HSE06 ΔSCF on r2SCAN+rVV10 geometries predicts that a surface As atom (bonded to 2 Ga, and to O of the adsorbate; 1.3 Å above the adsorbate-free surface's top heavy atom) beside intact adsorbed O3 on clean GaAs(110) surface (coverage 0.74 per nm²) (remark: its lab check passed, but had no case like this; its calibration, in a metal, may not carry over; at best metastable, as a reacted form is lower; a bond of the surface opens) has an As 3d5/2 binding energy (referenced to the vacuum level of the adsorbate-free surface, calibrated to one measured line) of 46.51 eV.